First-principles data

Calculations on Cs2CdPbBr6 (Fm-3m) with PET-OMAD-S (machine-learned potential) yield a ΔH$_f$ of -1.4 eV atom⁻¹.
With PBE+D3(BJ), we obtain for a 2D sheet of WS$_2$ (tungsten disulphide) (two monolayers stacked with a 180° twist, sulfur above tungsten) an interlayer binding energy of the bilayer of 0.531 J m-2.
Calculations on a sheet of InS (two layers, turned 180°, S over In) with optB88-vdW yield an ionization potential of 6.5 eV.
Calculations on a sheet of SbBiSeTe2 (two layers, parallel, Te over Se) with hybrid DFT (HSE06) (remark: doubtful) yield an ionization potential of 5.1 eV.
Calculations on sinoite (disilicon dinitride oxide) with RPBE yield a directionally averaged hole effective mass (harmonic mean) of 2.286 m_e.
With DFT-PBE, we obtain for tetragonal LaNi$_2$Ge$_2$ (#139) a volume of 18 Å³/atom.
Calculations on trigonal CoNiCu$_2$ (#156) with PET-OMat-S (machine-learned potential) yield a ΔH$_f$ of 0.1 eV atom⁻¹.
With PBEsol+D3(BJ), we obtain for a sheet of GeSSe (two layers, parallel, Se over Ge) (remark: doubtful) a vacuum work function of 5.9 eV.